DFT results

crystal & space group & system & method & remark & result & experiment \\
\hline
Mg2CdF6 & P-31m & - & HSE06 hybrid DFT & - & calculated band gap 7.3 eV & - \\
rhombohedral YPt$_3$ & R$\bar{3}$m, #166 & - & r2SCAN meta-GGA & - & density 16.17 g/cm³; energy above competing phases 21 meV/atom; cohesive energy 6.33 eV/atom; states at Fermi level 0.86 per eV per atom & - \\
trigonal Cu$_2$Te (copper(I) telluride) & P$\bar{3}$m1, #164 & - & r2SCAN meta-GGA & - & magnetic moment 0.0 μB/atom & - \\
rhombohedral I2OZr & R3m, #160 & - & r2SCAN+rVV10 & - & density 6.19 g/cm³; energy above competing phases 174 meV/atom; cohesive energy 4.85 eV/atom & - \\
perovskite potassium zinc fluoride & Pm$\bar{3}$m, #221 & - & r2SCAN meta-GGA & - & density 4.05 g/cm³; energy above competing phases -23 meV/atom; cohesive energy 3.83 eV/atom & density 4.02 g/cm³ (perovskite) \\
IrSi2 & C2/m & - & r2SCAN meta-GGA & - & magnetic moment 0.0 μB/atom & - \\
orthorhombic NbIrGe(1 1 2) & Pnma, #62 & - & r2SCAN meta-GGA & - & work function 4.7 eV & - \\
Ca2BeGe2O7 & P-421m & - & r2SCAN meta-GGA & - & density 3.91 g/cm³; energy above competing phases 0 meV/atom; cohesive energy 5.58 eV/atom & - \\
hexagonal Y$_2$Co$_2$I & P$\bar{6}$m2, #187 & - & r2SCAN meta-GGA & the magnetic order is undecided & magnetic moment 0.6 μB/atom & - \\
SrPt & P63/mmc & (10-12) surface & DFT (PBE) & - & surface energy 0.8 J/m2 & - \\
tetragonal Ra$_3$ZrO$_5$ & P4/mmm, #123 & - & r2SCAN meta-GGA & - & magnetic moment 0.0 μB/atom & - \\
tetragonal BCuMg2Ni5 & I4mm, #107 & - & r2SCAN meta-GGA & - & density 6.78 g/cm³; energy above competing phases 7 meV/atom; cohesive energy 4.31 eV/atom; states at Fermi level 0.13 per eV per atom & - \\